## β-silicon nitride [P6<sub>3</sub>/m], vacancy on the N sublattice neighboring Ti at the Si position, charge -3, spin 1, on the N site with 3 Si at a mean 1.74 Å, about Cs symmetry, nucleus: N with 3 Si at 1.71 to 1.83 Å, 3.76 Å from the atom with the most spin, mean of 2 alike
PBEsol on HSE06 geometries results
remark: the ground state is unsure
isotropic hyperfine parameter A<sub>iso</sub> of ¹⁴N: 6.27 MHz
¹⁴N dipolar HFCC A<sub>dip</sub> (A∥ = A<sub>iso</sub> + 2A_dip): 0.32 MHz
¹⁴N quadrupole coupling constant e²qQ/h: -2.11 MHz
∫(ρ↑ − ρ↓) dV over the atom's Voronoi cell: 0.021 electrons